First-principles data

- Ruddlesden-Popper Sr₂HfO₄: PBE0 magnetization M 0.0 μB per atom
- YCrSbO₆ in P3̄1c: r²SCAN+U magnetization M 0.2 μB per atom
- YFeIr in Imma: r2SCAN magnetization M 0.9 μB per atom
- Ag3AuTe2 in I4132: r2SCAN magnetization M 0.0 μB per atom
- Li₂Sc₃AsS₄ in R3̄m: r2SCAN magnetization M 0.0 μB per atom
- W₃Ge₂ in P4/mmm: r2SCAN magnetization M 0.0 μB per atom
- NbS3-HP in P21/m: r²SCAN+rVV10 magnetization M 0.0 μB per atom
- V₂MoO₅ in Cmcm: r²SCAN+U magnetization M 0.8 μB per atom
- Au5SbS4 in P21: r²SCAN+rVV10 magnetization M 0.0 μB per atom
- Sr3La2As4 in R-3m: r2SCAN magnetization M 0.0 μB per atom
- BaPbCr₂O₅ in P4/nmm: r²SCAN+U magnetization M 0.0 μB per atom
- MnSn2 in I4/mcm: r2SCAN magnetization M 0.0 μB per atom
- AgV₂O₅ in Pnma: r²SCAN+U (remark: the magnetic order is undecided) magnetization M 0.1 μB per atom
- PbCd₅O₂(OH)₆F₄ in P1: r²SCAN+rVV10 magnetization M 0.0 μB per atom
- NbMoSn2 in Pmm2: r2SCAN magnetization M 0.0 μB per atom
- B₂SeS₂ in I4̄2d: r²SCAN+rVV10 magnetization M 0.0 μB per atom